Simulation summary

## fully strained (unrelaxed in-plane) epitaxial Mo layer on Os(0001), 1-ML overlayer
r2SCAN+rVV10 results
electronic work function (EWF): 5.08 eV
minimum interatomic distance between the first monolayer and substrate Os: 2.67 Å
Bader charge q per atom, first atomic layer: 0.24 e
magnitude of the Hirshfeld spin moment per top-layer atom: 0.00 Bohr magnetons
d-band centre of the outermost atomic layer, referenced to the Fermi energy: 0.00 eV

## Al₃Sc (Pm3̄m), free-standing (111) nanofilm (thickness 1.89 nm), 8 atomic layers thick, top surface covered by an ordered nitrogen overlayer at 3.5 atoms nm⁻²
r²SCAN results
remark: this method missed its lab check on elements' work functions
work function Φ averaged over both faces: 4.56 eV